Simulation summary

1. bare (110) face of tungsten, H2O adsorbed on a full inhibitor layer of 1,3-dimethylimidazol-2-ylidene (bound by IMe → C5H7N2* + ½ H2; 3.4 per nm²), A = 1.48 nm² per cell: transition-state theory on rev-vdW-DF2//r2SCAN+rVV10 (remark: r2SCAN+rVV10 missed its lab check on layers' densities and losses) activation energy for molecular desorption from the Arrhenius equation at 250 °C 0.22 eV, log10(k_des/s⁻¹) for molecular desorption at 150 °C 12.4, log10(k_des/s⁻¹) for molecular desorption at 250 °C 12.9